compound & case & functional & remark & result \\
\hline
a-InGaZnO4 & In atom (bonded to 6 O; 3.76 Å from the defect) at an O vacancy holding one H (charge -1; as H on metal; the missing O was bonded to 2 In and 2 Zn; nearest metals Zn at 1.8 Å, Zn at 2.0 Å, In at 2.1 Å, In at 2.6 Å and Zn at 3.8 Å) & r2SCAN & such values missed their lab check, which had only other elements; a learned potential made the glass; it may ionize in a larger cell; metals trap two of the electrons, and in HSE06 such forms are almost never as stable as charge +1 & ¹¹⁵In NMR quadrupolar coupling parameter C_Q 165 MHz; quadrupole asymmetry parameter η 0.80 \\
the gas-phase abstraction Ru(chd)(CO)3 + Br → Ru(cyclo[CH2CHCHCHCHCH])(CO)3 + HBr & chd: 1,3-cyclohexadiene & ωB97M-V//ωB97X-D3(BJ) & this method missed its lab check on transition metals' reaction enthalpies & enthalpy of reaction at 298 K 6.9 kJ/mol; ΔG_rxn (100 °C, 1 bar) -10.0 kJ/mol; ΔG_rxn (200 °C, 1 bar) -14.6 kJ/mol; ΔG_rxn (300 °C, 1 bar) -19.3 kJ/mol; ΔG_rxn (400 °C, 1 bar) -24.1 kJ/mol \\
MoO2Cl2 adsorbed on fluorinated hexagonal La2O3(0001) with 15.0 F per nm² & coverage 0.83 per nm², intact & r²SCAN+rVV10 & one of several forms of this termination; the surface is metastable, as it has a lower form & shortest interfacial Cl-La bond, adsorbate Cl to substrate La 3.30 Å; shortest interfacial O-La bond, adsorbate O to substrate La 2.62 Å; shortest interfacial Mo-F bond, adsorbate Mo to substrate F 2.33 Å; largest change in Mo-O bond length on adsorption 0.031 Å; largest change in Mo-Cl bond length on adsorption 0.029 Å \\
the aqueous oxidation of the Ge-Si bond of GeH(OH)2-SiH3 (a cluster model of SiGe) by H2O2 with HCl & 3 further explicit waters, etchant at 1 mol/L, its parts already together, multistep oxidation & r²SCAN-D4/SMD//B3LYP-D4 & this method missed its lab check; ωB97M-V's barriers for Ge and SiGe are far above those from measured etch rates & ΔG‡ at 25 °C (maximum rise in G from the reactants or any prior minimum) 63.6 kJ/mol; log10(k_Eyring/s⁻¹) per bond at 25 °C with 1 mol/L pre-associated etchant 1.6 \\
reaction MoHCp(CO)3* → MoH(cyclo[CCHCHCHCH])(CO)3* + H* on Mo(110) precovered with 11.4 O per nm² & 1.75 nm² cell & RPBE//rev-vdW-DF2 & the layer has a lower arrangement that the search missed; the barrier may be far too high, as the path may not begin at the reactant's lowest pose; it binds differently on the clean surface & E_TS(covered) − E_TS(clean), both relative to the gas phase 3.04 eV \\
non-crystalline In-Ga oxide of metal composition In:Ga = 1:2 & O atom (bonded to 1 In and 2 Ga; 3.84 Å from the defect) (the lower in shift of 2 such) at an O vacancy (charge +2; the missing O was bonded to 1 In and 2 Ga; nearest metals Ga at 2.0 Å, Ga at 2.1 Å, In at 2.2 Å, Ga at 3.3 Å and Ga at 3.5 Å) & r2SCAN & not checked against measurements; a learned potential made the glass; without the cell's charged background, about 0.2 eV higher per unit of positive charge; with the core hole its sign may differ & O 1s binding energy shift without final-state effects, relative to the O average in the defect-free film 0.24 eV; initial-state chemical shift of the O 1s XPS binding energy from the same atom's defect-free value 0.17 eV \\
the intermediate in the aqueous oxidation of the Si-Si bond of Si(SiH3)3-SiH3 (a cluster model of silicon) by peracetic acid with HF & 3 further explicit waters, etchant at 1 mol/L, its parts already together, multistep oxidation; at this point: with the bond whole & ωB97M-V/SMD//B3LYP-D4 & - & Wiberg bond order between the central Si and the leaving Si 0.93; central Si atomic charge (IAO) -0.20 e; IAO partial charge of the leaving silicon atom 0.53 e \\
diamond (carbon) & Hf at a substitutional site, in its lowest form at each charge & DD-r²SCAN & - & (0/-) thermodynamic transition level above the valence band edge 5.16 eV; pressure coefficient of ε(0/-1) − E_V 4 meV/GPa; pressure coefficient of the (0/-1) transition level relative to the conduction band, as depth below the CBM 1 meV/GPa \\
In4 cluster adsorbed on monolayer MoSe2 & unreacted with the surface & HSE06+D3(BJ)//r²SCAN+rVV10 & the same calculation in r2SCAN+rVV10 missed its lab check & total energy difference, heaped or upright configuration minus flat-lying configuration 0.75 eV \\
α-cristobalite SiO2(101) slab with single (Q3) silanols at a coverage of 4.9 nm⁻² & surface O atom (bonded to Si, and to Ta of the adsorbate; 0.1 Å above the adsorbate-free surface's top heavy atom) beside the adsorbed product of the step O-Ta(NMe2)4* + O3 → O-Ta(NMe2)3(NMeCH2-OOOH)* (earlier: Ta(NMe2)5 binds at O-H and loses NMe2 as HNMe2), coverage 0.61 per nm² & r²SCAN ΔSCF on r²SCAN+rVV10 geometries & its lab check passed, but had no case like this; the product may have lower forms & E_B(O 1s) (adsorbate-free surface E_vac = 0, calibrated to one experimental line) 536.23 eV; O 1s core-level shift with respect to the substrate line -1.75 eV; initial-state O 1s chemical shift referenced to the substrate signal -0.87 eV; ΔBE_final(O 1s) vs. substrate peak -0.88 eV \\
hydroxylated m-HfO2(-111) slab with 2.3 singly coordinated and 2.3 bridge-bonded OH groups per nm² of surface & C atom (bonded to 3 H and O; C-O 1.43 Å; one of 3 alike) of intact adsorbed Ti(OMe)4, coverage 0.76 per nm² & r²SCAN on r²SCAN+rVV10 geometries & a bond of the surface opens & ground-state QTAIM charge of C 0.45 e; C Bader charge (core-hole state, incl. hole charge) -0.59 e; change in adsorbate Bader electron population from the ground state to the core-hole state (overestimates electron transfer) 0.16; full span of initial-state C 1s XPS shifts within the set of like atoms (highest − lowest) 0.43 eV \\
amorphous In-Zn oxide (In:Zn = 2:1) & In atom (bonded to 5 O; to 6 O without the defect; 2.04 Å from the defect) at an O vacancy (charge +2; the missing O was bonded to 3 In; nearest metals In at 2.0 Å, In at 2.0 Å, In at 2.2 Å, In at 3.4 Å and In at 3.4 Å) & r2SCAN & not checked against measurements; a learned potential made the glass; without the cell's charged background, about 0.2 eV higher per unit of positive charge; with the core hole its sign may differ & In 1s binding energy shift without final-state effects, relative to the In average in the defect-free film 0.00 eV; initial-state chemical shift of the In 1s XPS binding energy from the same atom's defect-free value 0.17 eV \\
reaction Zr(CH3CH(CH2)CH3)Cl3* → Zr(CH3C(CH2)CH3)Cl3* + H* on Al-terminated D023-ZrAl3(110) & - & optB88-vdW//rev-vdW-DF2 & this method puts whole depositions too far uphill & ΔE of reaction with adsorbates at infinite separation 0.03 eV \\
magnesium and germanium co-doped GaN, hexagonal BN-like polymorph with planarity enforced, 12.5% and 12.5% of cation sites respectively & stress-free, one quasi-random Ga36Mg6Ge6N48 cell & LDA & not checked against measurements & energy referenced to the wurtzite polymorph 403.8 meV per formula unit \\
initially bare rutile TiO2(110), after replacing 1.7 O per nm² by S & 1.15 nm² cell & r²SCAN+rVV10 & sensitive to the slab's thickness & Q_Bader (mean) of added S bound to 3 Ti -0.93 e; mean length of the S-Ti bonds formed by added S with Ti coordination number 3 2.443 Å \\
Mg+V co-substituted rocksalt AlN (cation-site fractions: 25% Mg, 12.5% V) & stress-free, one quasi-random Al30Mg12V6N48 cell & r²SCAN+rVV10 & not checked against measurements & cell parameter a 4.120 Å \\